Simulation summary

TaNb in P42/mmc, (201) surface
functional: r²SCAN
surface energy σ: 2.4 J/m^2

Ba3AuO4 in Cmmm, (010) surface
functional: r2SCAN+rVV10
surface energy σ: 0.7 J/m^2

orthorhombic BO3Pr(011) surface
functional: r²SCAN
surface energy σ: 0.9 J/m^2

orthorhombic Ge5Y2(110) surface in Pmmn
functional: r²SCAN
surface energy σ: 0.9 J/m^2